First-principles data

* wurtzite aluminum nitride, O_N–H_i pair, net spin moment: 0 μB for charge +2, 1 μB for charge +1, metastable defect configuration for charge +2: r2SCAN meta-GGA (remark: one charge is never the lowest (negative U); the pair isn't bound at some charges; the carrier changes its orbital on the way; one vibration describes it poorly; from an extrapolated curve; such barriers missed their lab check, and real ones can be far lower) classical capture barrier from the configuration-coordinate curves (electron capture at charge +2) 0.05 eV, Marcus capture barrier (electron capture at charge +2) 0.05 eV, Marcus capture barrier (hole capture at charge +1) 0.01 eV
* wurtzite GaN (P63mc), Mn on Ga's site next to a vacancy of N, net spin 4 μB at charge +1 and 5 μB at charge 0, in a metastable form at charge +1: r2SCAN meta-GGA (remark: from an extrapolated curve; such barriers missed their lab check, and real ones can be far lower) classical capture barrier from the configuration-coordinate curves (hole capture at charge 0) 0.00 eV
* corundum (aluminum oxide), As_O center, net magnetization 1 μB (q = +2), 0 μB (q = +1): HISS (remark: one charge is never the lowest (negative U); such barriers missed their lab check, and real ones can be far lower) classical capture barrier from the configuration-coordinate curves (hole capture at charge +1) 1.10 eV, Marcus capture barrier (hole capture at charge +1) 0.73 eV
* HZO (HfZrO4) (Pc), Ta_Hf center, net magnetization 1 μB (q = -2), 0 μB (q = -3): r2SCAN meta-GGA (remark: one charge is never the lowest (negative U); a lower electronic state was found; the carrier changes its orbital on the way; such barriers missed their lab check, and real ones can be far lower) classical capture barrier from the configuration-coordinate curves (electron capture at charge -2) 0.28 eV, Marcus capture barrier (electron capture at charge -2) 0.15 eV
* monoclinic HfO2 (P21/c), Ba on Hf's site next to Ta on Hf's site, net spin 1 μB at charge 0 and 0 μB at charge -1, in a metastable form at charge -1: DD-r2SCAN (remark: one charge is never the lowest (negative U); such barriers missed their lab check, and real ones can be far lower) classical capture barrier from the configuration-coordinate curves (electron capture at charge 0) 1.26 eV, Marcus capture barrier (electron capture at charge 0) 1.69 eV